Computed values

PBEsol+D3(BJ) run on Li2Ga (Cmcm), (010) surface, 14.0 Å film finished: γ_surf = 1.68 J m⁻²
PBE+D3(BJ) run on ordered In0.5Al0.5As0.25Sb0.75 (Amm2, No. 38) finished: highest Γ-point phonon frequency of the simulation cell = 327.8 cm⁻¹
DFT (PBEsol) run on Ge2BiSbSe5 (Cm, No. 8) finished: average bond length from Bi to its 6 closest atoms = 2.922 angstrom
DFT (PBEsol) run on Nb2CN (001) surface (Pmmn, No. 59), 12.5 Å thin film finished: E_vac − E_F = 3.48 eV
r2SCAN meta-GGA run on ScNb2VB4 (010) surface (Amm2, No. 38), 6.6 Å thin film finished: γ_surf = 3.30 J m⁻²
DFT (PBE) run on Sn2SeTe (R-3m), (11-20) surface, 4.3 Å film (remark: doubtful: it includes the strain energy of another functional's geometry) finished: γ_surf = 0.13 J m⁻²
DFT (PBE) run on ordered Ba0.25Sr0.75MnO3 (P-6m2, No. 187) (remark: not the ground state) finished: net magnetization = 0.60 μ_B/atom
DFT (PBE) run on Fe5Ni (11-20) surface (R-3m, No. 166), 7.8 Å thin film finished: ⟨d_NN⟩ = 2.336 angstrom, slab thickness between the outermost nuclei = 5.926 angstrom, shortest interatomic distance d_min = 2.213 angstrom